Computed values

compound	space group	theory	largest lasting moment of a d shell in the paramagnet [μB]	largest instantaneous moment of a d shell [μB]	mass enhancement of the quasiparticles
tetragonal V₄Al₃	I4/mmm	PBEsol+DMFT	0.216	1.901	1.305
orthorhombic KVTe₃	C222₁	PBEsol+DMFT	0.304	1.968	1.285